Simulation summary

The reaction O-H* + Mo(NtBu)2(NMe2)2 → O-Mo(NtBu)2(NMe2)* + HNMe2 (Mo(NtBu)2(NMe2)2 = bis(tert-butylimido)bis(dimethylamido)molybdenum) at a full inhibitor layer of acetic acid (bound by AcOH + OH* → C2H3O2* + H2O; 3.4 per nm²) on a-SiO2 with a surface OH coverage of 4.1 per nm² (1.45 nm² cell, gas at 10 Pa) was studied in transition-state theory on HSE06-D3(BJ)//r2SCAN+rVV10 (remark: not checked against measurements; an unconfirmed saddle; one patch of a glass that a learned potential made; the separated products may be too high; the slab has a lower form; with estimated vibrations), where its log10 of the net turnover frequency in s⁻¹ at 150 °C, neglecting competing reactions equals -6.6, its log10 of the net turnover frequency in s⁻¹ at 250 °C, neglecting competing reactions equals -6.5 and its log10 of the net turnover frequency in s⁻¹ at 350 °C, neglecting competing reactions equals -6.4.